orthorhombic Rb<sub>2</sub>Pd<sub>3</sub>S<sub>4</sub> (Fddd) by r2SCAN -> √⟨u_a²⟩ of S at 298 K 0.131 Å, rms displacement u<sub>rms</sub> of S along [010] at T = 298 K 0.135 Å, u<sub>rms</sub> of S along c at 298 K 0.145 Å
Zn(AsF6)2 (P-1) by r2SCAN+rVV10 -> √⟨u_a²⟩ of F at 298 K 0.136 Å, rms displacement u<sub>rms</sub> of F along [010] at T = 298 K 0.127 Å, u<sub>rms</sub> of F along c at 298 K 0.137 Å
NaHoP2O7 (P21/c) by r2SCAN -> √⟨u_a²⟩ of Na at 298 K 0.136 Å, rms displacement u<sub>rms</sub> of Na along [010] at T = 298 K 0.118 Å, u<sub>rms</sub> of Na along c at 298 K 0.137 Å, √⟨u_a²⟩ of Ho at 298 K 0.081 Å, rms displacement u<sub>rms</sub> of Ho along [010] at T = 298 K 0.086 Å, u<sub>rms</sub> of Ho along c at 298 K 0.079 Å
monoclinic K<sub>4</sub>Fe<sub>2</sub>O<sub>5</sub> (P2<sub>1</sub>/c) by r2SCAN+U -> √⟨u_a²⟩ of O at 298 K 0.115 Å, rms displacement u<sub>rms</sub> of O along [010] at T = 298 K 0.109 Å, u<sub>rms</sub> of O along c at 298 K 0.108 Å
M-YTaO<sub>4</sub> (C2/c) by r2SCAN -> √⟨u_a²⟩ of Y at 298 K 0.064 Å, rms displacement u<sub>rms</sub> of Y along [010] at T = 298 K 0.063 Å, u<sub>rms</sub> of Y along c at 298 K 0.065 Å, √⟨u_a²⟩ of Ta at 298 K 0.058 Å, rms displacement u<sub>rms</sub> of Ta along [010] at T = 298 K 0.061 Å, u<sub>rms</sub> of Ta along c at 298 K 0.053 Å
tetragonal Cd<sub>2</sub>OTe (I-42d) by r2SCAN -> u<sub>rms</sub> of Cd along c at 298 K 0.130 Å, root-mean-square displacement of cadmium perpendicular to the c axis at 298 K 0.133 Å, u<sub>rms</sub> of O along c at 298 K 0.105 Å, root-mean-square displacement of oxygen perpendicular to the c axis at 298 K 0.108 Å, u<sub>rms</sub> of Te along c at 298 K 0.132 Å, root-mean-square displacement of tellurium perpendicular to the c axis at 298 K 0.118 Å
monoclinic BaLa<sub>2</sub>F<sub>8</sub> (C2/m) by r2SCAN -> √⟨u_a²⟩ of Ba at 298 K 0.119 Å, rms displacement u<sub>rms</sub> of Ba along [010] at T = 298 K 0.089 Å, u<sub>rms</sub> of Ba along c at 298 K 0.092 Å, √⟨u_a²⟩ of La at 298 K 0.095 Å, rms displacement u<sub>rms</sub> of La along [010] at T = 298 K 0.077 Å, u<sub>rms</sub> of La along c at 298 K 0.082 Å
monoclinic La<sub>2</sub>MoSiO<sub>8</sub> (P2<sub>1</sub>/c) by r2SCAN -> √⟨u_a²⟩ of La at 298 K 0.083 Å, rms displacement u<sub>rms</sub> of La along [010] at T = 298 K 0.069 Å, u<sub>rms</sub> of La along c at 298 K 0.082 Å, √⟨u_a²⟩ of Mo at 298 K 0.071 Å, rms displacement u<sub>rms</sub> of Mo along [010] at T = 298 K 0.094 Å, u<sub>rms</sub> of Mo along c at 298 K 0.069 Å
monoclinic Ca<sub>2</sub>BiCrO<sub>6</sub> (P2<sub>1</sub>/m) by r2SCAN+U -> √⟨u_a²⟩ of Cr at 298 K 0.060 Å, rms displacement u<sub>rms</sub> of Cr along [010] at T = 298 K 0.065 Å, u<sub>rms</sub> of Cr along c at 298 K 0.059 Å, √⟨u_a²⟩ of O at 298 K 0.083 Å, rms displacement u<sub>rms</sub> of O along [010] at T = 298 K 0.091 Å, u<sub>rms</sub> of O along c at 298 K 0.083 Å
rhombohedral Zn<sub>2</sub>GaSbO<sub>6</sub> (R3) by r2SCAN -> u<sub>rms</sub> of Zn along c at 298 K 0.095 Å, root-mean-square displacement of zinc perpendicular to the c axis at 298 K 0.070 Å, u<sub>rms</sub> of Ga along c at 298 K 0.066 Å, root-mean-square displacement of gallium perpendicular to the c axis at 298 K 0.061 Å, u<sub>rms</sub> of Sb along c at 298 K 0.055 Å, root-mean-square displacement of antimony perpendicular to the c axis at 298 K 0.052 Å
Ga2V3O8 (C2/c) by r2SCAN+U -> √⟨u_a²⟩ of Ga at 298 K 0.066 Å, rms displacement u<sub>rms</sub> of Ga along [010] at T = 298 K 0.065 Å, u<sub>rms</sub> of Ga along c at 298 K 0.063 Å, √⟨u_a²⟩ of V at 298 K 0.063 Å, rms displacement u<sub>rms</sub> of V along [010] at T = 298 K 0.068 Å, u<sub>rms</sub> of V along c at 298 K 0.063 Å
orthorhombic Cu<sub>2</sub>ZnSiTe<sub>2</sub>S<sub>2</sub> (Fmm2) by r2SCAN -> √⟨u_a²⟩ of Cu at 298 K 0.130 Å, rms displacement u<sub>rms</sub> of Cu along [010] at T = 298 K 0.121 Å, u<sub>rms</sub> of Cu along c at 298 K 0.126 Å, √⟨u_a²⟩ of Zn at 298 K 0.140 Å, rms displacement u<sub>rms</sub> of Zn along [010] at T = 298 K 0.108 Å, u<sub>rms</sub> of Zn along c at 298 K 0.120 Å